Calculations on Ru(acac)3 adsorbed on Ru(0001), with a quarter layer of O in hcp hollows (2×2) (undissociated, 0.57 molecules/nm²) with r2SCAN+rVV10 (remark: not checked against measurements; partly dissociated, with a bond stretched by over 18%) yield an adsorption energy, defined as E(adsorbate/surface) − E(surface) − E(free adsorbate) of -2.46 eV.
With transition-state theory on ωB97M-V//r2SCAN+rVV10, we obtain for MoOCl4 adsorbed on amorphous WO3 with 4.1 OH per nm² (a model of tungsten's native oxide) (1.46 nm² cell, gas at 10 Pa) (remark: not checked against measurements; one patch of a glass that a learned potential made) a base-10 logarithm of the equilibrium fractional coverage of the intact adsorbate at 250 °C, without reactions of -4.0.
With LDA, we obtain for rutile TiO2 with 1 Ti replaced by Si in a supercell of 8 formula units (pseudomorphic (101) film on SnO2, P1 symmetry, referred to the ideal rutile axes) (remark: the same calculation in PBEsol on the r2SCAN+rVV10 structure missed its lab check) an ε_∞,aa of 5.81, an ε_∞ along b of 5.77 and a clamped-ion dielectric constant in the c direction of 7.63.
With PBEsol, we obtain for TiO2 in the anatase structure ((112) layer biaxially strained by +1%, C2/c space group) (remark: not checked against measurements) a strain energy relative to the unstrained cell of 4.8 meV per formula unit and a ⟨σ_∥⟩ (tension positive) of 2.2 GPa.
Calculations on a nearest-neighbor Zr_Hf–O_i pair in monoclinic hafnia (charge -2, atom: Hf with 8 O at 2.05 to 2.36 Å, 2.1 Å from the defect) with r2SCAN yield a QTAIM atomic charge of Hf in the ground state of 2.62 e and a Bader charge difference Δq of Hf (defective minus pristine crystal) of -0.03 e.
With r2SCAN+rVV10//rev-vdW-DF2, we obtain for the reaction MoBr4* + SiI3* → MoBr3* + SiBrI3* on Si-terminated Mo3Si(110) (remark: this method puts whole depositions too far uphill) a ΔE_rxn (species adsorbed separately) of -0.22 eV.
Calculations on the gas-phase ion-pair formation e⁻ + SiH3(OiPr) → SiH2(OiPr)⁺ + H⁻ + e⁻ with PBE0-D3(BJ)//ωB97X-D3(BJ) (remark: not checked against measurements) yield a thermodynamic threshold (T = 0 K) of 9.99 eV.
With RPBE on r2SCAN geometries, we obtain for vacancy-mediated Ag diffusion in cubic Al3Sc (scandium trialuminide) (space group #221) (Al sublattice, paired with V_Al, rich limits at the elemental references or the onset of spontaneous vacancy formation, other compounds not considered) (remark: the same calculation in r2SCAN missed its lab check; diffusion in real samples may be far faster) an activation energy of diffusion with equilibrium vacancies, Al-rich of 2.36 eV and an activation energy of diffusion with equilibrium vacancies, Sc-rich of 1.78 eV.
With DD-RSH-CAM, we obtain for interstitial B in MgO (space group Fm-3m) (remark: a lower state may be missing; a charge may not be stable; this method missed its lab check) a lowest charge state that is stable of -3 e.
Calculations on the reaction [C6H6N]* + AlMe2(OiPr) → Me* + [C6H6N]AlMe(OiPr) (AlMe2(OiPr) = isopropoxodimethylaluminium) at a full inhibitor layer of aniline (bound by aniline + OH* → C6H6N* + H2O; 4.5 per nm²) on amorphous Al2O3 with 7.2 OH per nm² (1.11 nm² cell) with HSE06-D3(BJ)//r2SCAN+rVV10 (remark: not checked against measurements; a higher saddle may lie on the way; an unconfirmed saddle; one patch of a glass that a learned potential made; the slab has a lower form) yield a transition-state energy referenced to the reactants at infinite separation of 2.25 eV and a surface reaction barrier starting from the adsorbed state of 2.80 eV.
Calculations on the gas-phase dissociative electron attachment e⁻ + MoO2Et → MoO2⁻ + C2H5 with ωB97M-V//ωB97X-D3(BJ) (remark: not checked against measurements) yield a thermodynamic threshold (T = 0 K) of 1.01 eV.
With DD-RSH-CAM, we obtain for La_Bi in monoclinic BiSbTe3 (space group #10) (alloy with ordered site occupancies) (remark: this method missed its lab check) an only thermodynamically stable charge state of 0.00 e.